Computed values

Q: What does DFT (r2SCAN) give for Sb substituting for Mo in MoAl5 (space group P6322) (1 in 8)?
A: The lattice constant a is 4.903 Å, the unit-cell parameter c is 8.940 Å, the average nearest-neighbor distance at the 12-coordinate dopant site is 2.926 Å and the change in cell volume per atom is 2.471 %.

Task: estimate the DFT (r2SCAN) result for Ir_Ru (next to 6 Sc and 2 Sn) in intermetallic Sc2Ru3Sn (space group No. 164) (1 out of 18).
Answer: lattice constant a 4.550 Å, unit-cell parameter c 5.435 Å, average nearest-neighbor distance at the 8-coordinate dopant site 2.784 Å and change in cell volume per atom 0.062 %

Task: estimate the DFT (r2SCAN) result for the tungsten aluminum oxide WAlO4 (space group No. 65).
Answer: lattice constant a 6.334 Å, length of lattice vector b 6.638 Å, unit-cell parameter c 2.825 Å, mass density 7.685 g/cc, mean nearest-neighbor separation 1.896 Å and minimum interatomic distance 1.894 Å
Measurements on WAlO4 (C2/m) find a density of 7.69 g/cm³ (single crystal).

Q: What does DFT (r2SCAN) give for La2Ni4GeSb3 (space group No. 115)?
A: The lattice constant a is 4.404 Å and the unit-cell parameter c is 10.01 Å.

Q: What does DFT (r2SCAN) give for Be_Si in zincblende Si0.5Ge0.5 (space group No. 216) (1 out of 16)?
A: The lattice constant a is 5.521 Å, the average nearest-neighbor distance at the 4-coordinate dopant site is 2.242 Å and the change in cell volume per atom is -1.188 %.

Task: estimate the DFT-PBEsol result for Ga_B in iron nickel boride FeNiB (space group No. 62) (25% Ga-doped).
Answer: lattice constant a 5.637 Å, length of lattice vector b 3.093 Å, unit-cell parameter c 6.634 Å, average nearest-neighbor distance at the 9-coordinate dopant site 2.395 Å and change in cell volume per atom 9.750 %

Q: What does DFT (r2SCAN) give for Bi_Sn in magnesium copper tin telluride MgCu2SnTe4 (space group No. 121) (1 out of 4)?
A: The lattice constant a is 6.242 Å, the unit-cell parameter c is 12.45 Å, the average nearest-neighbor distance at the 4-coordinate dopant site is 2.971 Å and the change in cell volume per atom is 1.099 %.

Task: estimate the DFT (r2SCAN) result for GaAlNP (space group No. 115).
Answer: lattice constant a 3.507 Å and unit-cell parameter c 9.838 Å

Q: What does DFT (r2SCAN) give for Cd_Zn in a sheet of SnZnSSe (1 out of 9)?
A: The lattice constant a is 3.888 Å, the out-of-plane distance between the outermost atoms is 5.524 Å, the average nearest-neighbor distance at the 3-coordinate dopant site is 2.463 Å and the areal strain based on area per atom is 0.558 %.

Task: estimate the DFT-PBEsol result for the yttrium lead telluride Y2PbTe4 (space group No. 2).
Answer: lattice constant a 4.352 Å, length of lattice vector b 7.522 Å and unit-cell parameter c 8.575 Å

Task: estimate the DFT (r2SCAN) result for As substituting for Cu in stannite Cu2HgSiTe4 (space group I-42m) (1 in 8).
Answer: lattice constant a 6.331 Å, unit-cell parameter c 11.54 Å, average nearest-neighbor distance at the 4-coordinate dopant site 2.852 Å and change in cell volume per atom 3.222 %

Q: What does hybrid DFT (HSE06) give for Cu2GeSe3 (space group Cmc21)?
A: The lattice constant a is 11.80 Å, the length of lattice vector b is 6.842 Å, the unit-cell parameter c is 6.507 Å, the mass density is 5.520 g/cc, the mean nearest-neighbor separation is 2.382 Å and the minimum interatomic distance is 2.339 Å.
Experiment gives Cu2GeSe3 (tetragonal) a density of 5.57 g/cm³ (experimental, not X-ray).